DFT results

compound  space group  system  functional  remark  result
gallium(III) arsenide  #216  under equibiaxial tensile strain in the (100) plane, relaxed along the normal  r²SCAN  -  lowest vibrational frequency of a small supercell biaxially strained by 18% (rigid translations removed, imaginary shown as negative) 1.77 THz
amorphous multicomponent oxide with In, Ga and Zn cations in a mole ratio of 1:1:4  -  Ga atom (bonded to 4 O; 3.91 Å from the defect) at an O vacancy (charge +2; the missing O was bonded to 1 In, 1 Ga and 1 Zn; nearest metals Ga at 1.9 Å, In at 2.1 Å, Zn at 2.3 Å, Zn at 3.2 Å and Zn at 3.3 Å)  r²SCAN  such values missed their lab check; a learned potential made the glass; includes a lasting rearrangement of the glass  ⁷¹Ga QCC (C_Q) -9.7 MHz; asymmetry parameter η of the electric field gradient tensor 0.81
interstitial O2 in an amorphous In–Ga–Zn oxide with atomic ratio In:Ga:Zn = 2:1:2  -  void-edge site that at charge 0 holds triplet O2 bound end-on to In, O–In = 2.57 Å, distal O not bonded to a metal  DD-PBE0  a learned potential made the glass; not checked against measurements, and a related check on crystals missed; one site in one model  effective correlation energy U_eff 0.50 eV
zinc-blende GaP  F-43m  interstitial H, charge 0, spin 1/2, about C3v symmetry, nucleus: Ga with 4 P at 2.35 to 2.38 Å and 1 H at 2.53 Å, 3.9 Å from the atom with the most spin, mean of 3 alike  r2SCAN on HSE06 geometries  this charge is never the stable one  net spin within the atom's Voronoi cell 0.033 electrons
adsorbed O2 on Rh(211) with preadsorbed O at 16.9 atoms/nm²  -  in-plane cell area 1.07 nm²  rev-vdW-DF2  this method missed its lab check on clean surfaces; the surface itself rearranges; the layer rearranges into a higher form than its reference, and a lower one may exist; the layer has a lower arrangement that the search missed; may include a further rebuilding of the surface; the layer is metastable  adsorption energy, with more negative values meaning stronger binding -1.65 eV
InGaZnO4 (amorphous, low density, 4.75 g/cm³)  -  Ga atom (bonded to 4 O; 3.66 Å from the defect) at an O vacancy holding one H (charge +1; as H on metal; the missing O was bonded to 1 In, 1 Ga and 2 Zn; nearest metals Zn at 1.7 Å, Zn at 1.9 Å, Ga at 2.2 Å, In at 2.5 Å and Zn at 3.1 Å)  HSE06 on r2SCAN geometries  such values missed their lab check; a learned potential made the glass; the sign means little, as η is near 1  ⁷¹Ga QCC (C_Q) -29.4 MHz
gas-phase reaction Ir(allyl)(CO)2 + NH3 → Ir(NH2)(CO)2 + propene  -  -  CCSD(T)//PBE0-D3(BJ)  not checked against measurements  ΔH_298K for the reaction 74.1 kJ/mol
perovskite (SrTiO3)_4 containing 1 Sr-site La and 1 Ti-site Al  -  most stable configuration found, fully relaxed, P2 symmetry, pseudocubic a ≤ b ≤ c, clamped single-domain values at 0 K  r2SCAN+rVV10 with PBEsol's Born charges and ε∞  this method missed its lab check; functionals disagree on whether it's polar; omits the quantum motion that keeps real SrTiO3 non-polar  effective dielectric constant along the a axis over a ±1 MV/cm field range 124; dielectric polarisation induced along a by a 1 MV cm⁻¹ field 10.89 μC/cm2; dielectric energy density under a field of 1 MV/cm applied along a 4.27 J/cm³
gas-phase dissociative electron attachment e⁻ + Sn(nBu)Cl3 → SnCl3 + nBu⁻  -  -  B2GP-PLYP-D3(BJ)//ωB97X-D3(BJ)  not checked against measurements  thermochemical threshold at 0 K 2.97 eV
reaction in which HF2⁻, accompanied by NH4⁺, splits the Si–N bond of the silicon nitride model fragment Si(OH)3-NH2 in an aqueous medium  -  extra explicit H2O: 3, etchant: 1 mol/L, preassociated, mechanism: associative  PBE0-D3(BJ)/SMD//B3LYP-D4  this method missed its lab check  Gibbs energy change ΔG for forming the prereaction complex from the separated reactants at 25 °C -6.2 kJ/mol; Gibbs free energy of the first transition state (Si-F bond formation) relative to the separated reactants at 25 °C 18.6 kJ/mol; ΔG of the adduct intermediate with respect to the separate reactants at 25 °C -32.0 kJ/mol; Gibbs energy of the Si–N cleavage transition state (TS2) at 25 °C measured from the reactants at infinite separation -15.3 kJ/mol; Gibbs free energy of the product complex relative to the separated reactants at 25 °C -50.5 kJ/mol
elementary step SiH4(ads) + Cl(ads) → SiH3(ads) + HCl(ads) on the Si-terminated (111) surface of CoSi2  -  -  harmonic transition-state theory on RPBE//rev-vdW-DF2  an adsorbed state has a lower form, perhaps behind a barrier; only an estimate, as no saddle converged  log10 k_fwd (s⁻¹ per site, unit coverages) at 200 °C 7.0; log10 k_fwd (s⁻¹ per site, unit coverages) at 300 °C 7.9; log10 k_fwd (s⁻¹ per site, unit coverages) at 400 °C 8.5
gas-phase reaction Al(CH3CH(CH2)CH3)3 → AlH(CH3CH(CH2)CH3)2 + CH3C(CH2)CH3  -  -  optB88-vdW//PBE0-D3(BJ)  the same calculation in ωB97M-V missed its lab check on main-group barriers; the saddle lies below the separated products  activation enthalpy of an individual reaction step at 298 K 82.9 kJ/mol
2H-MoS2  P63/mmc  interstitial Ta  HSE  a lower state may be missing; spin-orbit coupling matters here, and is left out; less sure for a partly filled d or f shell; a charge may not be stable; this method missed its lab check  ε(+3/+2) − E_v 0.15 eV; E_c − ε(+3/+2) 1.30 eV
m-hafnium dioxide  -  magnesium atom occupying a hafnium lattice site, spin-polarized, total moment 0 μB at charge state 0 and 1 μB at charge state -1  HISS  one charge is never the lowest (negative U)  total mass-weighted distortion ΔQ (0/-1) 5.75 amu^½ Å; peak atomic displacement for the 0/-1 charge-state pair 0.84 Å
Sn3NiBa  #107  r2SCAN lattice parameters and atomic positions  LAK  -  product of bulk resistivity and electron mean free path for current along a, with constant mean free path 17.8 ×10⁻¹⁶ Ω m²; product of bulk resistivity and electron mean free path for current along c, with constant mean free path 26.3 ×10⁻¹⁶ Ω m²; resistivity-mean free path product ρλ in the constant-λ approximation (from the orientationally averaged conductivity) 19.9 ×10⁻¹⁶ Ω m²
SiC  P63mc  In on Si's site at the Si core of the basal 30° Shockley partial, 4H polytype, Burgers vector 1/3⟨1-100⟩, line along ⟨11-20⟩, glide plane (0001), core structure: glide set, with its core atoms paired along the line, one defect per 12.3 Å of line  r²SCAN  this method missed its lab check in Si  segregation energy to the dislocation for charge state -1, sign chosen so that positive means attraction 0.76 eV; segregation energy to the dislocation for charge state 0, sign chosen so that positive means attraction 1.24 eV
CH2CH(ads) → CH2(ads) + CH(ads) on Ru(10-15)  -  -  optB88-vdW//rev-vdW-DF2  not checked against measurements  ΔE_rxn (species adsorbed separately) -0.36 eV
gaseous AlH(CH3)F  -  10 Pa in 100 Pa of N2  unimolecular rate theory on ωB97M(2)//PBE0-D3(BJ)  the same calculation in ωB97M-V missed its lab check on main-group rates  log10 of the upper-bound overall first-order rate of one-step unimolecular decomposition in s⁻¹ at 100 °C -31.8; log10 of the upper-bound overall first-order rate of one-step unimolecular decomposition in s⁻¹ at 200 °C -21.6; log10 of the upper-bound overall first-order rate of one-step unimolecular decomposition in s⁻¹ at 300 °C -15.0; log10 of the upper-bound overall first-order rate of one-step unimolecular decomposition in s⁻¹ at 400 °C -10.5; temperature where the upper bound to the summed rate of one-step unimolecular decomposition pathways equals 0.01 s⁻¹ 750 °C
an isolated pair of neutral Al and Cs atoms  -  lowest electronic state found, head-on collision, by centre-of-mass energy  scalar-relativistic MP2  not checked against measurements  distance of closest approach at 1 eV 2.447 Å; distance of closest approach at 3 eV 2.159 Å; distance of closest approach at 10 eV 1.791 Å; distance of closest approach at 30 eV 1.462 Å; distance of closest approach at 100 eV 1.097 Å; distance of closest approach at 300 eV 0.806 Å
potassium–rhenium neutral-atom pair in isolation  -  energies in the center-of-mass system, collision at zero impact parameter, lowest state found  scalar-relativistic CCSD(T)  not checked against measurements  distance of closest approach at 300 eV 0.843 Å; distance of closest approach at 1000 eV 0.609 Å
bare Mo(110)  -  ordered monolayer of the sulfonic acid C12H26O3S (R-SO3H → RSO3* + ½ H2, R = dodecyl), 3.58 molecules per nm², 1 per cell  optB88-vdW on rev-vdW-DF2 geometries  not checked against measurements  energy change per molecule on reaction of the gas with the uncoated surface (negative if energy is released) -3.87 eV
amorphous In2O3  -  In atom (bonded to 5 O at 2.06 to 2.47 Å), defect-free, quenched sample 3  LAK on r2SCAN geometries  such values missed their lab check, which had only other elements; a learned potential made the glass; the sign means little, as η is near 1  ¹¹⁵In quadrupolar coupling constant C_Q -221 MHz
the gas-phase reaction Rh(hfac)(C2H4)2 → Rh(C2H4)2 + hfac  -  hfac: hexafluoroacetylacetonato  PBE0-D3(BJ)  not checked against measurements  bond strength as the dissociation enthalpy at T = 298 K 387.6 kJ/mol; reaction entropy at 298 K and 1 bar 228 J/(mol K)
aluminum arsenide  #216  As substituting for Al at the (110) antiphase boundary, with an in-plane translation away from the ideal structure, q = 0  HSE06 on r2SCAN geometries  not checked against measurements; the reference site may not be converged  ΔE_seg (site adjacent to the fault plane, nearest position, negative = segregation favored) -0.908 eV
silicon  -  carbon–nitrogen complex (C_Si–N_i), charge -1, Cs symmetry, local vibrational mode: the 3rd highest of 5  PBEsol at r2SCAN's lattice  -  harmonic mode frequency ω (64-site supercell, Brillouin zone sampled at one point) 639 cm^-1
vanadium–rhodium neutral-atom pair in isolation  -  lowest electronic state identified  scalar-relativistic r2SCAN  -  excitation energy from the lowest to the next electron configuration found at 0.45 Å 0.88 eV; excitation energy from the lowest to the next electron configuration found at 0.5 Å 0.14 eV; excitation energy from the lowest to the next electron configuration found at 0.6 Å 0.21 eV; excitation energy from the lowest to the next electron configuration found at 0.7 Å 0.50 eV; excitation energy from the lowest to the next electron configuration found at 0.8 Å 0.79 eV; excitation energy from the lowest to the next electron configuration found at 0.9 Å 0.55 eV
hydroxylated monoclinic ZrO2(-111), with 4.5 bridging OH per nm²  -  C atom (in C2F3O2; bonded to 2 O and C) of the adsorbed product of the step OH* + CF3COOH → O2CCF3* + H2O, coverage 0.75 per nm²  r2SCAN on r2SCAN+rVV10 geometries  the product may have lower forms; less sure, as electrons probably drifted into a level that the hole pulls down  Bader atomic charge q(C) in the core-hole final state, hole charge counted 0.58 e; ΔN_Bader of the adsorbate (core-hole state minus ground state, overestimates charge transfer) 0.31
polar orthorhombic (Pca21) ZrO2 with Sr on 3.12% of the cation sites and compensating vacancies on 1.56% of the O sites  -  (111) film at 0% biaxial strain, one quasi-random Zr31SrO63 cell  r2SCAN+rVV10  -  mean q_B(Sr) 1.59 e; mean q_B(Zr) 2.69 e; mean q_B(O) -1.35 e
gaseous AsCl2(NHtBu)⁺  -  doublet, cation of: (tert-butylamino)dichloroarsine  ωB97X-D3(BJ)  the ion is at best metastable  shortest central atom–ligand distance d(As–Cl) 2.126 Å; center-to-ligand d_max(As–Cl) 2.138 Å; As–N distance 1.943 Å; Cl–As–Cl valence angle 100 degrees; smallest Cl–As–N valence angle 92 degrees; widest Cl–As–N angle 93 degrees
SiCl3CH3(ads) → CH3(ads) + SiCl3(ads) on Ir(111)  -  -  harmonic transition-state theory on RPBE//rev-vdW-DF2  only an estimate, as no saddle converged  log10 of the reverse rate coefficient in s⁻¹ per surface site at 300 °C, for unit coverages of the reacting species -3.3; log10 of the reactive sticking coefficient at 300 °C -17.8
removal of one fluorine atom from an isolated ZrHF2 molecule to leave ZrHF  -  -  B2GP-PLYP-D3(BJ)//ωB97X-D3(BJ)  not checked against measurements  bond cleavage energy at 0 K 6.97 eV
cobalt monosilicide  #198  aluminum atom occupying a cobalt lattice site  r²SCAN  -  defect relaxation volume (216-site supercell) 6.7 Å³; shortest defect–Si distance 2.44 Å; Bader charge of the Al defect atom 2.26 e